Formula, Space group, System, Method, Remark, Result
Ir₂Rh₇ (112̄0), "P3̄1m, no. 162", film 4.6 angstroms in thickness, DFT (LDA), doubtful, N(E) within ~0.2 eV of EF 1.643 states/eV per atom
Zr₃Zn₄In₂ (110), "C2/m, no. 12", film 7.9 angstroms in thickness, r²SCAN+D3(BJ)-ATM, -, N(E) within ~0.2 eV of EF 0.799 states/eV per atom
WOF₃, "Cmcm, no. 63", -, hybrid DFT (HSE06), -, N(E) within ~0.2 eV of EF 0.469 states/eV per atom
Mg₃Ag₂Ga₄Al₂ (0001), "P3̄m1, no. 164", film 12.2 angstroms in thickness, vdW-DF-cx, -, N(E) within ~0.2 eV of EF 0.322 states/eV per atom
HfZrN₂ (010), "C2/m, no. 12", film 4.7 angstroms in thickness, DFT (r2SCAN), -, N(E) within ~0.2 eV of EF 0.605 states/eV per atom
Hf4NiSi, P4/mcc, "(101) surface, 4.0 Å film", DFT (r2SCAN), -, N(E) within ~0.2 eV of EF 0.833 states/eV per atom
CaCo₂Sb₂ (101), "I4/mmm, no. 139", film 11.8 angstroms in thickness, optPBE-vdW, -, N(E) within ~0.2 eV of EF 1.083 states/eV per atom; spin polarization P close to the Fermi level -39.46 %; largest atomic spin magnetic moment 1.318 μB
La₃Ag₂Zn, "P4/mmm, no. 123", -, TASK, -, N(E) within ~0.2 eV of EF 0.594 states/eV per atom
Ru₄CuAl₅, "P4/m, no. 83", -, vdW-DF2, -, N(E) within ~0.2 eV of EF 0.273 states/eV per atom
FeZn₂ (001), "I4₁/amd, no. 141", film 21.8 angstroms in thickness, HSEsol, -, N(E) within ~0.2 eV of EF 0.210 states/eV per atom; spin polarization P close to the Fermi level 1.86 %; largest atomic spin magnetic moment 3.023 μB
Mg₅Y (101̄0), "R32, no. 155", film 6.4 angstroms in thickness, DFT-PBEsol, -, N(E) within ~0.2 eV of EF 0.853 states/eV per atom
Ti3GeC, Cmcm, "(110) surface, 9.1 Å film", hybrid DFT (HSE06), -, N(E) within ~0.2 eV of EF 0.528 states/eV per atom
Fe₆Co (101), "I4/mmm, no. 139", film 8.3 angstroms in thickness, DFT-PBEsol, doubtful, N(E) within ~0.2 eV of EF 1.058 states/eV per atom; spin polarization P close to the Fermi level -31.90 %
Ti₂V₃C₄, "C2/m, no. 12", -, DFT (r2SCAN), -, N(E) within ~0.2 eV of EF 0.415 states/eV per atom
Cr₂Rh₃Zn (101), "P4/mmm, no. 123", film 11.3 angstroms in thickness, vdW-DF-C09, doubtful, N(E) within ~0.2 eV of EF 1.068 states/eV per atom; spin polarization P close to the Fermi level 42.23 %; largest atomic spin magnetic moment 2.504 μB
LiNi2Si, -, "(110) film, about 10 Å thick", DFT-PBEsol, -, N(E) within ~0.2 eV of EF 0.547 states/eV per atom
Zr₂PdSi₂ (100), "Immm, no. 71", film 5.7 angstroms in thickness, r²SCAN+SOC, -, N(E) within ~0.2 eV of EF 0.621 states/eV per atom
Ir₃Ni₇, "C2/m, no. 12", -, DFT (r2SCAN), -, N(E) within ~0.2 eV of EF 1.637 states/eV per atom
La₄Sn₂O (100), "I4/mmm, no. 139", film 4.8 angstroms in thickness, r²SCAN+D3(BJ)-ATM, -, N(E) within ~0.2 eV of EF 1.083 states/eV per atom
Ta5Se2, I4/mmm, "sheet, 1 layer", rev-vdW-DF2, -, N(E) within ~0.2 eV of EF 0.681 states/eV per atom
Ti₄Fe₂As₃, -, "(010)-oriented film, ~11 Å thick ({10-10} of the parent hexagonal lattice), outermost Ti replaced by Zr", hybrid DFT (HSE06), -, N(E) within ~0.2 eV of EF 0.291 states/eV per atom; spin polarization P close to the Fermi level -40.88 %; largest atomic spin magnetic moment 3.005 μB
Ti2Co3Al2, R3m, -, DFT-PBEsol, -, N(E) within ~0.2 eV of EF 1.023 states/eV per atom; largest atomic spin magnetic moment 0.718 μB
NbMo₄Cr (101), "P4/mmm, no. 123", film 11.8 angstroms in thickness, DFT (r2SCAN), -, N(E) within ~0.2 eV of EF 0.748 states/eV per atom
Li2CdGe, Fm-3m, "(110) surface, 9.0 Å film", DFT (LDA), -, N(E) within ~0.2 eV of EF 0.256 states/eV per atom